Computed values

NEt3 adsorbed on amorphous SiO2 with 4.1 OH per nm², coverage 0.69 per nm², intact; RPBE-D3//r²SCAN+rVV10 (remark: the same calculation in r2SCAN+rVV10 missed its lab check; one small patch, and a learned potential made the glass; the surface is metastable, as it has a lower form; at best metastable, as a reacted form is lower in r2SCAN+rVV10); E_slab+ads − E_slab − E_ads,free -1.03 eV
SiMe4 adsorbed on Si(100)-(2×1), with one OH and one H on each dimer, and every OH on the same side of the row, coverage 0.85 per nm², intact; HSE06-D3//r²SCAN+rVV10 (remark: not checked against measurements); E_slab+ads − E_slab − E_ads,free -0.45 eV